Computed values

Compound  System  Functional  Remark  Ga-Cl distance at the transition state (a bond that the reaction forms) [Å]  TS bond distance of the Cl–Cl bond cleaved in the reaction [Å]
GaN(10-10) (clean surface)  etch step *GaCl2 + Cl2(g) → *GaCl2-Cl + Cl (on 1 N), where Cl is shared with Ga (Cl2 splitting its Cl-Cl bond; once the site has reacted with 2 Cl2), 0.99 nm² cell  r2SCAN+rVV10  the reference surface relaxed to a lower form; the saddle covers only a later part of the step; the site starts with other ligands than the equation's  2.88  3.33